Calculated properties

1. CaSn₃Ta₂O₁₂ in C2/c, monoclinic: r²SCAN+rVV10 V/N 12.2 Å3/atom
2. CuAuGeSe₃ in P2₁/c, monoclinic: r²SCAN+rVV10 total magnetic moment per atom 0.00 μB per atom
3. SiB5C in Cm: HSE06 computed smallest direct gap 3.63 eV
4. SbAsS₃ in Pnma, orthorhombic: HSE06+D3 formation enthalpy -0.20 eV atom⁻¹
5. SnNb₂O₇ in Cm, monoclinic: r²SCAN+rVV10 formation enthalpy -2.56 eV atom⁻¹
6. Cd3IrO6 in R3: HSE06 computed band gap 1.61 eV
7. ZrTi₂O₅ in C2/m, monoclinic: r²SCAN+U total magnetic moment per atom 0.00 μB per atom
8. Co₂NiCu₃As₃ in C2/m, monoclinic: r²SCAN+rVV10 total magnetic moment per atom 0.00 μB per atom
9. SnVF₄ in Pc, monoclinic: r²SCAN+U+rVV10 computed band gap 0.00 eV
10. InSnSb in I4̄m2, tetragonal: r²SCAN+rVV10 modulus of rigidity 17 GPa, Young's modulus 46 GPa
11. InGaSnGe₂Te in Pmma, orthorhombic: r²SCAN+rVV10 total magnetic moment per atom 0.00 μB per atom
12. Cu₂ZnFe₂Al₂Te₈ in Cmm2, orthorhombic: r²SCAN+rVV10 total magnetic moment per atom 0.00 μB per atom
13. Fe₅In₃O₁₂ in P6₃/mmc, hexagonal: r²SCAN+U modulus of rigidity 75 GPa, Young's modulus 198 GPa
14. BaZrS₃ in Cmcm, orthorhombic: r2SCAN B_0 67 GPa
15. WB₅ in Pmmn, orthorhombic, spin polarisation off: r2SCAN formation enthalpy -0.19 eV atom⁻¹
16. CuInZrTe4 in Pm: r²SCAN+rVV10 V/N 30.1 Å3/atom
17. B₃NO₆ in P1, triclinic: r2SCAN volumetric mass density 1.36 g/cc, E_compound − E_competing phases 70 meV per atom, cohesive energy E_c 5.92 eV atom⁻¹
18. Ti₄CrMnInAl in Pmm2, orthorhombic: r2SCAN volumetric mass density 5.48 g/cc, E_compound − E_competing phases 3 meV per atom, cohesive energy E_c 4.20 eV atom⁻¹, N(E_F) 0.45 per eV per atom
19. Li₂SnTe₃ in Cmc2₁, orthorhombic: r²SCAN+rVV10 total magnetic moment per atom 0.00 μB per atom
20. SrFe2O4 in P21: r²SCAN+U computed band gap 3.49 eV
21. AlTiSe₃ in Cmc2₁, orthorhombic: r²SCAN+rVV10 V/N 23.3 Å3/atom
22. MnAuF₃ in P4mm, tetragonal: r²SCAN+U (remark: the magnetic order is undecided) total magnetic moment per atom 0.81 μB per atom
23. ZrW₂B₆ in R3̄m, rhombohedral: PBEsol total magnetic moment per atom 0.00 μB per atom
24. InWO in R-3m: r2SCAN formation enthalpy -0.85 eV atom⁻¹
25. YTaF₈ in P2₁, monoclinic: HSE06+D3 computed smallest direct gap 8.24 eV, volumetric mass density 4.09 g/cc
26. full-Heusler Co₂MnSi: r2SCAN volumetric mass density 7.67 g/cc, E_compound − E_competing phases -123 meV per atom, cohesive energy E_c 4.81 eV atom⁻¹, N(E_F) 0.28 per eV per atom
27. Ga₃CrTe₆ in P2/c, monoclinic: r²SCAN+rVV10 (remark: the magnetic order is undecided) total magnetic moment per atom 0.30 μB per atom
28. AgGeF3 in C2/m: r2SCAN computed smallest direct gap 3.28 eV
29. In₂MoO₆ in C2/c, monoclinic: r2SCAN total magnetic moment per atom 0.00 μB per atom
30. orthorhombic AgInS₂: r2SCAN volumetric mass density 4.83 g/cc, E_compound − E_competing phases -31 meV per atom, cohesive energy E_c 3.37 eV atom⁻¹ [measured: AgInS2 (chalcopyrite, I-42d): density 5 g/cm³ (X-ray)]
31. MgPtMoO₆ in P1̄, triclinic: r2SCAN volumetric mass density 6.93 g/cc, E_compound − E_competing phases 122 meV per atom, cohesive energy E_c 5.09 eV atom⁻¹
32. Li₂PdH₂ in I4/mmm, tetragonal: r2SCAN B_0 48 GPa